Simulation summary

| crystal | space group | method | result |
|---|---|---|---|
| Ca5MgP4 | P21/m | r²SCAN | electronic permittivity 7.26 |
| Na₂(ClO₄)Cl | P4/nmm | r²SCAN | electronic permittivity 2.22; lowest optical vibration 68 cm⁻¹; highest vibration at Γ, with the longitudinal shift 1162 cm⁻¹; frequency of Na in step with its own copies 171 cm⁻¹ |
| SrCuSF | Cmme | r²SCAN | electronic permittivity 4.75; lowest optical vibration at Γ 27 cm⁻¹; highest vibration at Γ, with the longitudinal shift 392 cm⁻¹ |
| Na₂TlBi | Fm3̄m | r²SCAN | electronic permittivity 41.64 |